DFT results

Mg₂SSe in No. 122, iodine replacing sulfur (IS), 10% I substitution / HSE06 / calculated widest band gap in the vicinity of the Fermi level 3.770 eV / calculated E_LUMO − E_HOMO 0.000 eV